First-principles data

cubic TaRaO3 (Pm-3m) / r2SCAN+rVV10 / modulus of rigidity: 107 GPa / E-modulus: 272 GPa
rhombohedral Bi6Rh (R-3m) / r2SCAN+rVV10 / modulus of rigidity: 15 GPa / E-modulus: 39 GPa
tetragonal Mg15O14 (P4/mmm) / DFT (r2SCAN) / modulus of rigidity: 85 GPa / E-modulus: 201 GPa
monoclinic Ni3H2N8O24 (P21/c) / r2SCAN+U+rVV10 / modulus of rigidity: 11 GPa / E-modulus: 30 GPa
monoclinic GaInK2S4 (C2/c) / DFT (r2SCAN) / modulus of rigidity: 15 GPa / E-modulus: 38 GPa
tetragonal Al2Pd8CaNa (P4/nmm) / DFT (r2SCAN) / modulus of rigidity: 47 GPa / E-modulus: 123 GPa
hexagonal Co3YB2 (P6/mmm) / DFT (r2SCAN) / modulus of rigidity: 139 GPa / E-modulus: 341 GPa
orthorhombic Fe3MnN4 (Pmc21) / DFT (r2SCAN) / modulus of rigidity: 47 GPa / E-modulus: 128 GPa
tetragonal ZnCdHg2Te4 (I-4) / r2SCAN+rVV10 / modulus of rigidity: 16 GPa / E-modulus: 42 GPa
Zr6Pd16In7 (Fm-3m) / DFT (r2SCAN) / modulus of rigidity: 37 GPa / E-modulus: 102 GPa
CuZn4S4Cl (P213) / r2SCAN+rVV10 / modulus of rigidity: 25 GPa / E-modulus: 67 GPa
tetragonal Nb2Zr2Si4Sb2SeS (P4mm) / DFT (r2SCAN) / modulus of rigidity: 94 GPa / E-modulus: 227 GPa
rhombohedral Rh4Sb3Te5 (R3) / DFT (r2SCAN) / modulus of rigidity: 65 GPa / E-modulus: 164 GPa
monoclinic NiLa2Si (P21/m) / DFT (r2SCAN) / modulus of rigidity: 19 GPa / E-modulus: 52 GPa
monoclinic Mg4W3O14 (C2/c) / r2SCAN+U / modulus of rigidity: 53 GPa / E-modulus: 138 GPa
tetragonal In2AgZrTh4 (I4/mcm) / DFT (r2SCAN) / modulus of rigidity: 29 GPa / E-modulus: 77 GPa
LiBe2BO4 (Pnma) / DFT (r2SCAN) / modulus of rigidity: 136 GPa / E-modulus: 332 GPa
monoclinic W2IrGaY2O12 (P21) / DFT (r2SCAN) / modulus of rigidity: 87 GPa / E-modulus: 225 GPa
monoclinic Co4Mo3NbSi4 (C2) / DFT (r2SCAN) / modulus of rigidity: 147 GPa / E-modulus: 371 GPa
GdVO4 (I41/a) / DFT (r2SCAN) / modulus of rigidity: 61 GPa / E-modulus: 162 GPa
cubic BiSc4Sb3 (Pm-3m) / DFT (r2SCAN) / modulus of rigidity: 40 GPa / E-modulus: 100 GPa
cubic TaTi3C3N (Pm-3m) / DFT (r2SCAN) / modulus of rigidity: 221 GPa / E-modulus: 529 GPa
tetragonal GaPd2Ca5 (I4/mcm) / DFT (r2SCAN) / modulus of rigidity: 20 GPa / E-modulus: 51 GPa
Li2Zr3N4 (P63mc) / DFT (r2SCAN) / modulus of rigidity: 109 GPa / E-modulus: 257 GPa